Simulation summary

Calculations on a shorted capacitor of wurtzite Al0.75Y0.25N (0001) between Zr-ended ZrN(111) electrodes (8 cation planes thick, ordered alloy with zigzag chains of the rarer cation, rock-salt ZrN strained to fit the film, abrupt single-domain model) with PBEsol with a finer k-mesh on r2SCAN+rVV10 geometries (remark: the same calculation in r2SCAN+rVV10 missed its lab check; carriers spilled into the film in r2SCAN+rVV10, so barriers and fields reflect a pinned band edge, not the interface; includes any change in the interface's bonding) yield a change in the electron barrier on polarization switching (pointing away from the electrode minus toward it) of -1.56 eV.